DFT results

InGaBAs3 (Imm2); PET-MAD-S 1.6 (machine-learned potential); bulk modulus 76 GPa
Al2Ni3As (R-3m); MACE-MPA-0 (machine-learned potential); bulk modulus 133 GPa
CaAg4P2 (R-3m); PBEsol; bulk modulus 81 GPa
Rb2LiIrCl6 (I4/m); PBEsol; bulk modulus 27 GPa
Tl2SnSTe2 (P3m1); PET-OMAD-S (machine-learned potential); bulk modulus 43 GPa
Mg4GeSe5 (I4/m); PET-OMAD-S (machine-learned potential); bulk modulus 62 GPa
Cd6Te4SSe (Cm); SevenNet-0 (machine-learned potential); bulk modulus 37 GPa
NaBiTe2 (R3m); PET-MAD-S 1.6 (machine-learned potential); bulk modulus 28 GPa
In2AlAs2Sb (Cm); PET-OMat-S (machine-learned potential); bulk modulus 49 GPa
SrZnIn2Sn (I4mm); PBEsol; bulk modulus 46 GPa
MoTa2VC3 (R3m); PBEsol; bulk modulus 291 GPa
LaPtCu4 (F-43m); HSE06; bulk modulus 112 GPa
ScIr2AuB2 (Cmmm); PET-OMat-S (machine-learned potential); bulk modulus 206 GPa
Ag2ZnSiTe4 (I-4); PBEsol; bulk modulus 51 GPa
SrScCuTe3 (Cmcm); PBEsol; bulk modulus 45 GPa
ScRhCu2 (P4/mmm); PBEsol; bulk modulus 156 GPa
ordered Cd0.6Zn0.4Se0.6Te0.4 (Cm); MACE-MPA-0+D3(BJ) (machine-learned potential); bulk modulus 47 GPa
NbIrGe (P-6m2); PBEsol; bulk modulus 244 GPa
IrPt3 (Pmmm); PBEsol; bulk modulus 313 GPa
CsRbAuF6 (Cm); PBEsol; bulk modulus 19 GPa
ScZrAuZn (P4mm); MACE-MPA-0 (machine-learned potential); bulk modulus 91 GPa
KCuC2 (P4/mmm); HSE06; bulk modulus 32 GPa
SrNiGeN (P4/nmm); PBEsol; bulk modulus 105 GPa
Sc4Zr2Al2ON (I4/mmm); PET-OMat-S (machine-learned potential); bulk modulus 113 GPa